Task: estimate the DFT-PBEsol result for cadmium mercury telluride (CdHgTe2) in P-4m2.
Answer: cell volume per atom 34.4 A^3/atom

Task: estimate the DFT-PBEsol result for Si2CGe in P-4m2.
Answer: cell volume per atom 15.0 A^3/atom

Q: What does DFT (LDA) give for SnSi2O6 in C222?
A: The cell volume per atom is 15.9 A^3/atom.

Task: estimate the DFT-PBEsol result for tantalum titanium carbide (TaTi2C3) in Immm.
Answer: cell volume per atom 10.3 A^3/atom